When the decomposition of surface-bound CH$_{3}$CHCH$_{2}$ to surface-bound CH$_{3}$CHCH and hydrogen adatom on Rh(111) is calculated with harmonic transition-state theory on RPBE//rev-vdW-DF2, the decadic logarithm of the forward rate coefficient in s⁻¹ at 200 °C is 8.5, the decadic logarithm of the forward rate coefficient in s⁻¹ at 300 °C is 9.3, the decadic logarithm of the forward rate coefficient in s⁻¹ at 400 °C is 9.8, the log10 of the backward rate constant in site⁻¹ s⁻¹ at 300 °C and unit coverages is 8.1 and the log10 of the fraction of gas-phase collisions with the surface that lead to reaction at 300 °C is -5.6.